Q: What does DFT-r2SCAN give for a Ge<sub>La</sub>-Al<sub>La</sub> pair in hexagonal lanthanum oxide (charge state -1)?
A: The average Bader charge of 2 La atoms 5.9 Å from the defect center is 2.08 e and the net Bader charge of one lanthanum atom located 6.9 Å from the centre of the defect is 2.09 e.